Simulation summary

## monoclinic HfO2 (P21/c), Sr on Hf's site next to a vacancy of O, charge -1, spin 1/2, on the O site with 3 Hf at a mean 2.08 Å, about C1 symmetry
HSE06 results
net spin on all the Hf atoms: 0.53 electrons
net spin on all the O atoms: 0.31 electrons
net spin on all the Sr atoms: 0.16 electrons